Simulation summary

TlCl (Fm-3m), (001) surface, 16.3 Å film
functional: GGA-PBEsol
electron affinity χ: 3.0 eV

YLuO3 (P3m1, No. 156)
functional: SevenNet-0 (machine-learned potential)
E_form: -3.6 eV/atom

Sn2Si5C (P-42m, No. 111)
functional: r²SCAN
computed E_gap: 0.0 eV

ZnMn2S4 (I41/amd), Ga substituting for Zn, 1 in 4
functional: GGA-PBEsol
DOS near E_F (about ±0.4 eV): 0.582 states/eV per atom
spin polarization ratio near the Fermi energy: -69.90 %
net magnetic moment of the simulation cell (spin only): 15.28 Bohr magnetons
maximum spin magnetic moment on a single atom: 1.856 Bohr magnetons